DFT results

* Mg<sub>3</sub>CdSe<sub>4</sub> [P-43m]: r2SCAN+rVV10 bulk over shear modulus 3.14, longitudinal sound speed 4.33 km/s, transverse sound speed 2.05 km/s, mean sound speed 2.30 km/s, Debye temperature 230 K, minimum lattice thermal conductivity 0.53 W/(m K)
* LiCrO<sub>2</sub> [Fd-3m]: r2SCAN+U field gradient Vzz (Li) -0.055 ×10²¹ V/m², field gradient's asymmetry (Li) 0.25, quadrupole coupling size (Li) 0.053 MHz, highest NQR line (Li) 0.027 MHz, field gradient Vzz (Cr) -0.51 ×10²¹ V/m², field gradient's asymmetry (Cr) 0.61
* BaCaBi<sub>4</sub>O<sub>8</sub> [R3m]: DFT-r2SCAN energy of formation -1.7 eV per atom
* La<sub>12</sub>Ni<sub>6</sub>Sn [Im-3]: DFT-r2SCAN states at the Fermi level per eV per atom of its element (La 5d) 1.14, states at the Fermi level per eV per atom of its element (La 4f) 0.12, states at the Fermi level per eV per atom of its element (Ni 3d) 0.28, states at the Fermi level per eV per atom of its element (Sn 5s) 0.045, states at the Fermi level per eV per atom of its element (Sn 5p) 0.42